Computed values

Formula; Symmetry; Functional; Remark; Formation energy [eV/atom]
Hf4C2GeZn; No. 187; PBEsol+SOC; -; -0.74
CdZn2Se2Te; No. 156; PBEsol; -; -0.50
Si5Se5S; Cm; HSE06; doubtful: it includes the strain energy of another functional's geometry; 0.01
RbNaAuBr4; No. 47; PBEsol; -; -1.10
PdCuSn6; No. 2; PET-OMat-S (machine-learned potential); -; -0.08
Sr3Ga2O6; No. 167; PBEsol; -; -2.40
CaNiSi2; No. 63; r2SCAN; -; -0.61
HfPdAu6; No. 5; MS1; doubtful: it includes the strain energy of another functional's geometry; -0.33